| Formula | Space group | Case | Functional | Remark | Result |
|---|---|---|---|---|---|
| hcp silver | - | - | PBE | - | lowest optical-branch frequency at the BZ center (negative for an imaginary mode) 57.96 1/cm |
| NbW | Cmmm | - | LAK | - | V/N 17.5 Å³ per atom |
| ReW2Ta | F-43m, #216 | - | PET-OMat-S (machine-learned potential) | - | formation energy -0.15 eV/atom |
| HfSiC2 | R3m | - | r2SCAN | - | unit-cell parameter a 3.299 Å; length of lattice vector c 16.68 Å; D_calc 7.309 g/cm^3; average nearest-neighbor distance ⟨dNN⟩ 1.965 Å; shortest Hf–neighbor distance in the first coordination shell 2.096 Å; maximum first-shell bond length around hafnium 2.213 Å |
| Sn2MoS6 | C2/m, #12 | - | LDA | - | D(E) averaged from about 0.2 eV below to about 0.2 eV above EF 0.539 states/eV per atom; maximum local spin moment 0.000 μ_B |
| Pb3HgTe4 | R-3m | - | PBE | - | D_calc 8.192 g/cm^3; average nearest-neighbor distance ⟨dNN⟩ 3.215 Å; unit-cell parameter a 4.586 Å; length of lattice vector c 44.49 Å; mean Te-site bond distance (CN = 6) 3.233 Å |
| Ga2In4P3As3 | Cm, #8 | - | PBE | - | unit-cell parameter a 18.33 Å; b 4.187 Å; length of lattice vector c 8.359 Å; D_calc 4.873 g/cm^3; average nearest-neighbor distance ⟨dNN⟩ 2.524 Å; conventional unit-cell parameter β 103.2 ° |
| cesium hexafluorotitanate | P-3m1, #164 | +1.2% strain applied along the [1-100] axis | LDA | - | computed minimum direct band gap 5.124 eV |
| Heusler FeCo2Si | - | - | PBE | without LO-TO splitting | highest optical phonon frequency at Γ 320 1/cm |
| MnS2 | - | sheet | LDA | not the ground state | average nearest-neighbor distance ⟨dNN⟩ 2.266 Å; thickness d from the bottommost to the topmost atom 2.749 Å; unit-cell parameter a 3.120 Å; mean Mn-site bond distance (CN = 6) 2.266 Å |
| HgCs2Se2 | Pbam, #55 | - | PBEsol | - | formation energy -0.87 eV/atom |
| Ga2Al2PAs3 | Cm | - | PBE+D3(BJ) | - | hole effective mass (harmonic mean over directions) 0.229 m_e |